DFT results

| Crystal | System | Functional | Remark | Result |
|---|---|---|---|---|
| clean (0001) facet of Ru | tricarbonyl(trimethylenemethane)ruthenium adsorbed on a full inhibitor layer of FC6H4NH2 (bound by FC6H4NH2 → C6H5NF* + ½ H2; 2.5 per nm²), in-plane cell area 1.57 nm² | transition-state theory on rev-vdW-DF2//r²SCAN+rVV10 | not checked against measurements; with estimated vibrations | log10(k_des/s⁻¹) for molecular desorption at 150 °C 12.2 |
| amorphous HfO2 with 6.7 OH per nm², carrying the product of O-H* + MoOF4 → O-MoOF3* + HF | reaction MoOF3* + H2 → MoHOF2* + HF, 1.19 nm² cell | optB88-vdW//r²SCAN+rVV10 | not checked against measurements; one patch of a glass that a learned potential made; the precursor's own reaction is doubtful | ΔE_rxn (separated reactants → adsorbed products) 0.92 eV; overall reaction energy, separated reactants to separated products 1.47 eV; gaseous product desorption energy 0.55 eV |
| clean TiN(100) | bis(N,N'-diisopropylacetamidinato)cobalt adsorbed, in-plane cell area 1.78 nm² | transition-state theory on rev-vdW-DF2//r²SCAN+rVV10 | not checked against measurements; the adsorbed molecule has a nearly broken bond | activation energy for molecular desorption from the Arrhenius equation at 250 °C 2.79 eV; log10(k_des/s⁻¹) for molecular desorption at 150 °C -9.7; log10(k_des/s⁻¹) for molecular desorption at 250 °C -3.3; log10(k_des/s⁻¹) for molecular desorption at 350 °C 1.0; log10(k_des/s⁻¹) for molecular desorption at 450 °C 4.0 |
| bare W(110) | reaction HfCl4 → HfCl3* + Cl* at a full inhibitor layer of pinacolborane (bound by HBpin → BC6H12O2* + ½ H2; 2.7 per nm²), less one molecule per cell,, 1.48 nm² cell, gas at 10 Pa | transition-state theory on r²SCAN+rVV10 | not checked against measurements; the inhibitors move aside, over an unknown barrier; with estimated vibrations | log10(A / s⁻¹) for the reaction from the adsorbed state at 250 °C 13.1; log10 k_fwd (k_fwd in s⁻¹, adsorbed reactant) at 250 °C 10.8 |